Computed values

compound  symmetry  case  functional  remark  mean electron effective mass [electron masses]
As1 Ca2 Mg1 P1  Cmc2$_{1}$, no. 36  -  DFT (r2SCAN)  -  0.38
Ag2TlAsS4  I222  -  WC  -  0.93
C8 Mg3 Sr1  Cm, no. 8  -  DFT (PBEsol)  -  0.51
Hf1 S6 Sn1 Ti1  Cm, no. 8  ultrathin sheet, 1 layer  DFT-LDA  -  0.60
C1 Ga3 N1 P2 Si1  Pm, no. 6  -  DFT (PBEsol)  doubtful  0.19
ordered MgSe$_{0.25}$Te$_{0.75}$  Amm2, no. 38  -  DFT-LDA  -  0.19
In6 S2 Se3 Te1  Cm, no. 8  -  HSE06+D3(BJ)  -  0.14
Ba3 O5 Si1  P$\bar{4}$3m, no. 215  -  TASK  doubtful  1.12
ordered AlSb$_{0.375}$P$_{0.625}$  C2, no. 5  -  DFT (r2SCAN)  -  0.41
Cu2 Se3 Si1  Cmc2$_{1}$, no. 36  -  vdW-DF3-opt1  -  0.09
ordered In$_{0.5}$Ga$_{0.5}$S$_{0.25}$Se$_{0.75}$  Pm, no. 6  ultrathin sheet, 2 layers  PBEsol+D3(BJ)  -  0.18
MgCu2SiS4  Pmn21  -  DFT (PBEsol)  -  0.23